DFT (LDA) predicts that LiRh2Al in Fm-3m (on the lattice of MnRh2Al) has a density of states within about 0.2 eV of the Fermi level of 0.730 states/eV per atom and a mean Fermi velocity of 5.306 10⁵ m/s.

rSCAN gives C3Si2W in Imm2, orthorhombic (uniaxial [001] strain of +0.75%) a calculated band gap of 0.00 eV.

DFT (r2SCAN) predicts that alpha-stannous sulfide in Pnma, orthorhombic (-1.5% isotropic strain within the (001) plane) has a lowest optical phonon at the zone centre (negative if imaginary) of 40.29 cm⁻¹.

hybrid DFT (HSE06) gives trimagnesium dinitride in P6_3/mmc, hexagonal (-1.5% isotropic strain within the (0001) plane) a lattice constant a of 3.402 Å, a lattice constant c of 12.15 Å, a density of 2.753 g/cm³, a mean distance to the nearest neighbour of 2.052 Å, a shortest distance from N to its first shell of neighbours of 1.964 Å and a longest distance from N to its first shell of neighbours of 2.189 Å. As measured, unstrained Mg3N2 (Ia-3) has a density of 2.712 g/cm³ (298 K).